{"compound": "Nb2O6Pb", "space_group": "#12", "system": "+1.5% biaxial strain in the (001) plane", "method": "WC", "computed minimum direct band gap [eV]": 2.836}
{"compound": "Co2P2Zr", "space_group": "#164", "method": "MACE-MPA-0 (machine-learned potential)", "volume per atom [A^3/atom]": 14.1}
{"compound": "GePdZr", "space_group": "#216", "system": "on the lattice of TiPdGe", "method": "PBE0", "computed E_g [eV]": 1.66}
{"compound": "RbSnAlF6", "space_group": "P1", "method": "PET-MAD-S 1.6+D3(BJ) (machine-learned potential)", "remark": "doubtful", "incompressibility [GPa]": 26}
{"compound": "Al3In2P5", "space_group": "#119", "method": "GFN1-xTB (tight binding)", "incompressibility [GPa]": 70}
{"compound": "As2Ba", "space_group": "#15", "method": "GGA-PBEsol", "remark": "without LO-TO splitting", "top zone-centre optical mode [cm⁻¹]": 139}
{"compound": "GaInN2", "space_group": "#122", "system": "-0.5% biaxial strain in the (001) plane", "method": "r²SCAN", "energy difference ΔE with respect to the unstrained lattice [meV/atom]": 0.441, "direction-averaged in-plane stress σ_ip (positive for tension) [GPa]": -0.971}
{"compound": "CoCr3Nb2", "space_group": "#166", "method": "AM05", "remark": "doubtful: it includes the strain energy of another functional's geometry", "ΔE_f [eV/atom]": -0.06}
{"compound": "Au2CdHfSe2Te2", "space_group": "#42", "method": "GGA-PBEsol", "remark": "without LO-TO splitting", "top zone-centre optical mode [cm⁻¹]": 226}
{"compound": "F6FrOs", "space_group": "#166", "system": "+2% biaxial strain in the (10-10) plane", "method": "GGA-PBEsol", "magnetic moment per atom [μB per atom]": 0.38}
{"compound": "FeI4Li", "space_group": "#82", "method": "GGA-PBEsol", "remark": "not the ground state", "conduction-band effective mass [m0]": 2.31}
{"compound": "PdTi2W", "space_group": "#123", "method": "N12", "electronic density of states near the Fermi level (within about 0.2 eV) [states/eV per atom]": 0.726, "average v_F [10⁵ m/s]": 3.389, "Drude plasma energy ħω_p averaged over directions [eV]": 4.373, "ħω_p,ab [eV]": 4.731, "intraband plasma energy for polarisation parallel to the c axis [eV]": 3.550, "directionally averaged resistivity–mean free path product [10⁻¹⁶ Ω m²]": 11.31}